Computed values

compound, symmetry, system, method, remark, ⁷⁵As isotropic hfcc [MHz], axial component T of the As-75 hyperfine tensor (A∥ = a_iso + 2T) [MHz]
zinc-blende GaAs, #216, "carbon at an interstitial site (C_i), charge +1, spin 1/2, about C2v symmetry, nucleus: As with 4 Ga at 2.36 to 2.48 Å, 3.53 Å from the atom with the most spin, mean of 2 alike", DD-PBE0 on HSE06 geometries, the isotropic part lacks core polarization, 38.4, 10.3